First-principles data

the reactant complex of the gas-phase ligand exchange NbBr5 + AlI3 → NbBr4I + AlBrI2, singlet
functional: ωB97X-D3(BJ)
S − ΣS(free reactants) at 298 K, 1 bar: -170.7 J/(mol K)
sum of Hirshfeld atomic charges Σq over the fragment from reactant 1: 0.34 e

intermediate in the insertion reaction MoO$_2$Br$_2$ + SiH$_2$ → MoO$_2$(SiH$_2$Br)Br in the gas phase, singlet, with both the reactant and the product bonds
functional: ωB97X-D3(BJ)
S − ΣS(free reactants) at 298 K, 1 bar: -154.5 J/(mol K)
sum of Hirshfeld atomic charges Σq over the fragment from reactant 1: -0.14 e